Calculated properties

## gaseous AlBr3(NHMe2), name: tribromo(dimethylamine)aluminium
binary-encounter-Bethe (BEB) theory on Hartree-Fock orbitals with an ωB97M-V threshold results
remark: not checked against measurements
total electron-impact ionization cross section at 70 eV: 21.7 Å²
total electron-impact ionization cross section at 100 eV: 20.6 Å²
total electron-impact ionization cross section at 200 eV: 15.7 Å²
total electron-impact ionization cross section at 500 eV: 8.92 Å²
total electron-impact ionization cross section at 1000 eV: 5.34 Å²

## dehydrated a-SiO2 surface carrying free OH groups (1.4 per nm²) alongside strained, exposed Si atoms, C atom (in C5H13AlO; bonded to 3 H and Al; one of 2 alike) of reacted AlMe2(OiPr) (inserted into a surface Si-O bond), 0.69 nm⁻² coverage
r2SCAN ΔSCF on r2SCAN+rVV10 geometries results
remark: not checked against measurements; one small patch, and a learned potential made the glass; the surface is metastable, as it has a lower form; other products may be lower
C 1s binding energy shift relative to C bonded to 3 H and Al in gas-phase AlMe2(OiPr): -0.63 eV
initial-state part of the C 1s shift (relative to C bonded to 3 H and Al in gaseous AlMe2(OiPr)): 0.13 eV
final-state (screening) part of the C 1s shift (relative to C bonded to 3 H and Al in gaseous AlMe2(OiPr)): -0.76 eV